{"compound": "orthorhombic Pt2Si (diplatinum silicide)", "space_group": "Pnma", "system": "(010) slab, film 7.3 angstroms in thickness", "method": "WC", "remark": "doubtful", "DOS within ~0.2 eV of E_F [states/eV per atom]": 0.320}
{"compound": "fluorite-type lutetium dihydride", "method": "r²SCAN+D3(BJ)", "DOS within ~0.4 eV of E_F [states/eV per atom]": 0.180}
{"compound": "rock-salt barium monoxide", "space_group": "Fm-3m", "system": "V(Ba)^0 center, Ba-rich limit, 32-atom supercell", "method": "SevenNet-l3i5 (machine-learned potential)", "formation energy E_f [eV]": 5.39}
{"compound": "trigonal LiAlS2 (lithium aluminum disulfide)", "space_group": "P3m1", "system": "S(Li)^0 center, calculated in a cell of 36 atoms", "method": "WC", "remark": "doubtful: the moment doesn't fit the electron count, so bands are partly filled on this k-mesh", "total spin magnetic moment of the cell [μB]": 0.740, "largest atomic spin magnetic moment [μB]": 0.059}
{"compound": "trigonal InAl3N4", "space_group": "P3m1", "system": "(11-20) slab, film 8.0 angstroms in thickness", "method": "PBEsol", "ionization energy [eV]": 5.39}
{"compound": "rhombohedral Ga3AlP3As", "space_group": "R3m", "system": "(11-20) slab, film 3.9 angstroms in thickness", "method": "SevenNet-0 (machine-learned potential)", "surface energy σ [J/m^2]": 0.55}
{"compound": "HgZnSiSe4", "space_group": "I-4", "method": "PBEsol", "a-axis lattice constant [angstrom]": 5.435, "c-axis lattice parameter [angstrom]": 11.50}
{"compound": "1T-HfSe2", "space_group": "P-3m1", "system": "sheet, 2 layers", "method": "r2SCAN", "ionization energy [eV]": 5.79}
{"compound": "tetragonal Fe2As (diiron arsenide)", "space_group": "P4/nmm", "system": "(001) slab, film 11.6 angstroms in thickness", "method": "PBEsol", "surface energy σ [J/m^2]": 1.05}
{"compound": "NbMoS4", "system": "Bi(Mo) center in a sheet, -1% in-plane biaxial strain, 25% Bi doping", "method": "revPBE", "DOS within ~0.4 eV of E_F [states/eV per atom]": 0.358}
{"compound": "orthorhombic Fe2CoNi", "space_group": "Pmmm", "method": "LDA", "net magnetic moment μ [μB/atom]": 1.14}
{"compound": "GaSe (gallium(II) selenide)", "system": "ultrathin sheet", "method": "r2SCAN", "EA [eV]": 3.59}
{"compound": "orthorhombic Ti2MoSi6", "space_group": "C222", "system": "(001) slab, film 6.5 angstroms in thickness", "method": "PET-OMat-S (machine-learned potential)", "surface energy σ [J/m^2]": 1.73}
{"compound": "orthorhombic WMoTe4", "space_group": "Pmma", "method": "optB88-vdW", "remark": "doubtful", "m_h* (harmonic average over directions) [m₀]": 1.483}
{"compound": "InTeI", "system": "Sb(Te) center in a sheet, Sb doping level: 12.5%", "method": "PBE", "geometric thickness (center to center of the outermost atoms) [angstrom]": 5.430, "doped-site bond distance d_avg, averaged over the 3 nearest neighbours [angstrom]": 2.855, "relative change in area per atom [%]": 0.409}
{"compound": "HgZn3S4", "space_group": "P-4m2", "system": "Sb substituting for Hg, under +1.2% of biaxial strain in the (001) plane (on the ordered crystal's own axes), 1 in 4", "method": "PET-OMat-S (machine-learned potential)", "ΔE_sub [eV]": 1.28}
{"compound": "rutile titania", "system": "(100) slab, film 4.6 angstroms in thickness", "experiment": "TiO2 (rutile, P42/mnm): electron affinity 3.9 eV (approximate)", "method": "WC", "EA [eV]": 4.91}
{"compound": "orthorhombic Ti3MoSi4", "space_group": "Pmmm", "system": "Mo(Ti)^0 center (site 3 of 3), biaxially strained by -1.5% in the (010) plane (ordered-cell indices), supercell of 32 atoms", "method": "PBE", "DOS within ~0.4 eV of E_F [states/eV per atom]": 0.625}
{"compound": "tetragonal Zr2Fe", "system": "H(i)^0 center, calculated in a cell of 24 atoms", "method": "PBEsol", "DOS within ~0.4 eV of E_F [states/eV per atom]": 1.071}
{"compound": "LuGaO3", "space_group": "C2/m", "method": "PBEsol", "a-axis lattice constant [angstrom]": 13.12, "b [angstrom]": 3.288, "c-axis lattice parameter [angstrom]": 6.082}
{"compound": "monoclinic MgCdZnO3", "space_group": "Cm", "system": "In(Zn) center, 1 out of 6", "method": "r²SCAN+rVV10", "remark": "doubtful: it includes the strain energy of another functional's geometry", "ΔE_sub [eV]": 0.38}
{"compound": "monoclinic ZrSnSe4", "space_group": "C2/m", "system": "ultrathin sheet, 2-layer", "method": "PBE+D3(BJ)", "mean nearest-neighbour (NN) spacing [angstrom]": 2.696, "geometric thickness (center to center of the outermost atoms) [angstrom]": 9.355, "average interlayer spacing [angstrom]": 6.134}
{"compound": "defect chalcopyrite zinc aluminum selenide", "method": "r2SCAN", "ΔE_f [eV/atom]": -0.99}
{"compound": "orthorhombic Si2N2O (disilicon dinitride oxide)", "space_group": "Cmc2_1", "system": "(010) slab, film 8.3 angstroms in thickness", "method": "PBEsol+D3", "EA [eV]": 3.65}